First-principles data

Compound	Space group	Case	Functional	Remark	Result
Hf2TiNi4Ge4	Immm, No. 71	-	r2SCAN+rVV10	-	density of electronic states g(E) within roughly 0.4 eV on either side of the Fermi level 0.402 states/eV per atom
KYRuH6	F-43m, No. 216	O_i⁰ center, 36-atom host supercell	DD-RSH-CAM	-	calculated largest gap near EF 4.527 eV; calculated energy separation between the highest filled and lowest empty states 4.527 eV
Mg6Sc6ZrTi2	Fmmm, No. 69	-	r²SCAN	-	density ρ 2.963 g/cm3; avg. NN distance rNN 3.065 Å; a-axis length 4.528 Å; b-axis lattice constant 13.63 Å; lattice parameter c 21.88 Å; average distance from Zr to its 12 nearest neighbors 3.151 Å
Al4Sb3P	P-43m	-	GW (G₀W₀@r2SCAN)	-	calculated largest gap near EF 1.246 eV; calculated energy separation between the highest filled and lowest empty states 1.246 eV
Zr2TaGe6	C222, No. 21	-	r²SCAN	-	enthalpy of formation -0.42 eV atom⁻¹
Zr2TiVS8	P-3m1, No. 164	H_i⁰ center, 36-atom host supercell	rVV10	doubtful: the moment doesn't fit the electron count, so bands are partly filled on this k-mesh	net magnetic moment of the simulation cell (spin only) 3.058 μB; max. atomic spin moment ms 1.218 μB
InAlPAs	Pmm2	(010) surface, 10.2 Å film	HSE	-	calculated band-gap energy 1.42 eV
Mo3Se3STe2	Cm, No. 8	-	r2SCAN+rVV10	-	enthalpy of formation -0.63 eV atom⁻¹
FeAs	-	(001) slab, t ≈ 9 Å, outermost As atoms replaced with Bi	HISS	-	density of electronic states g(E) within roughly 0.2 eV on either side of the Fermi level 0.159 states/eV per atom; spin polarization near EF 52.18 %; max. atomic spin moment ms 2.980 μB
Ag2HgGeTe4	I-4	Pt substituting for Ag (site 1 of 2), 1 in 8	GGA-PBEsol	-	calculated energy separation between the highest filled and lowest empty states 0.000 eV
V2Co	I4/mcm, No. 140	-	WC	-	calculated band-gap energy 0.00 eV
Rb2PdO2	Cmc21	Cs substituting for Rb (4-fold site), 1 in 12	evGW@r2SCAN	-	calculated largest gap near EF 3.783 eV; calculated energy separation between the highest filled and lowest empty states 3.783 eV
Sc3InGaN5	Imm2	(010) surface, 6.8 Å film	GGA-PBEsol	-	surface energy σ 1.08 J/m²
Cu7In6	R-3m	Zn substituting for In (16-fold site), 1 in 24	r²SCAN	-	ΔE_sub -0.24 eV
LaAu3Al3	-	(100) slab, slab thickness of about 9 Å, indexed in the ordered cell, Al atoms nearest the surface replaced with Tl	GGA-PBEsol	-	electron work function 4.06 eV
CrMo2CN2(11-20) surface	P-6m2, No. 187	thickness t = 8.5 Å	r²SCAN	-	surface energy σ 2.69 J/m²
rock-salt BaPo	-	Sr_Ba center, 1 out of 16	r2SCAN+D3(BJ)-ATM	-	calculated largest gap near EF 1.803 eV; calculated energy separation between the highest filled and lowest empty states 1.803 eV
FeSb2O6	P4_2/mnm, No. 136	-	LDA	-	density of electronic states g(E) within roughly 0.4 eV on either side of the Fermi level 0.324 states/eV per atom; spin polarization near EF -89.07 %; max. atomic spin moment ms 3.632 μB
C40 CrSi2	P6_222, No. 180	Cd_Si center, doped with 4.17% cadmium	LDA+SOC	doubtful: the moment doesn't fit the electron count, so bands are partly filled on this k-mesh	net magnetic moment of the simulation cell (spin only) 0.998 μB; max. atomic spin moment ms 0.236 μB; magnitude of the largest atomic orbital magnetic moment 0.003 μB
LaHg2	P6/mmm	-	r²SCAN	-	calculated band-gap energy 0.00 eV
MgCd2HgTe4	-	(11-20) film, about 9 Å thick, with Se for the outermost Te	BEEF-vdW	-	ionisation energy 5.71 eV
TlIO4	I4_1/a, No. 88	V_Tl⁰ center, 24-atom host supercell	GGA-PBEsol	-	calculated largest gap near EF 1.668 eV; calculated energy separation between the highest filled and lowest empty states 0.000 eV
alpha-Ta2C	P-3m1	Cr substituting for Ta, 1 in 18	r²SCAN	-	ΔE_sub 1.94 eV
Be3N2(10-10) surface	P6_3/mmc, No. 194	thickness t = 4.9 Å	N12-SX	doubtful: it includes the strain energy of another functional's geometry	surface energy σ 1.76 J/m²